Computed values

## Co3Ni3Cd2C2 (Pmmm, No. 47)
MACE-MPA-0 (machine-learned potential) results
remark: without LO-TO splitting
highest zone-center phonon: 484 cm⁻¹